DFT results

With LAK, we obtain for BaGaGe (P6<sub>3</sub>/mmc, #194) (r2SCAN lattice parameters and atomic positions) a specific Sharvin conductance, (0001) plane of 0.271 ×10¹⁵ S/m², a specific Sharvin conductance, (10-10) plane of 0.291 ×10¹⁵ S/m², a specific Sharvin conductance, (11-20) plane of 0.289 ×10¹⁵ S/m² and a specific Sharvin conductance, (10-11) plane of 0.291 ×10¹⁵ S/m². Calculations on KNi<sub>2</sub>In<sub>9</sub> (P6/mmm, #191) (r2SCAN lattice parameters and atomic positions) with hybrid DFT (HSE06) yield a specific Sharvin conductance, (0001) plane of 0.387 ×10¹⁵ S/m², a specific Sharvin conductance, (10-10) plane of 0.290 ×10¹⁵ S/m², a specific Sharvin conductance, (11-20) plane of 0.289 ×10¹⁵ S/m² and a specific Sharvin conductance, (10-11) plane of 0.377 ×10¹⁵ S/m².